Computed values

Compound; Symmetry; Method; Distance to the next valence band [eV]
C8H10Br2CdN6O2; P-1; r²SCAN+rVV10; 0.00
monoclinic Ba2HgTeO6; C2/m; r2SCAN; 0.27
monoclinic C4H2CdN2O2; C2/c; r²SCAN+rVV10; 0.00
tetragonal PbAcO2Br; I4mm; r²SCAN+rVV10; 0.82
monoclinic TbYO2(O2); Cm; r2SCAN; 0.59
RbCa2Br5; Immm; r²SCAN+rVV10; 0.09
orthorhombic CsAu2AsSe4; I222; r²SCAN+rVV10; 0.34
monoclinic thallium holmium scandium sulfide Tl3Ho2ScS6; C2/m; r²SCAN+rVV10; 1.00
trigonal KGeIO6; P312; r2SCAN; 0.01
trigonal lanthanum aluminum rhodium oxide La3Al2RhO9; P-3m1; r2SCAN; 0.00
RaAtF; P4/nmm; r²SCAN+rVV10; 0.00
orthorhombic rubidium gold iodide Rb3AuI2; Immm; r²SCAN+rVV10; 0.61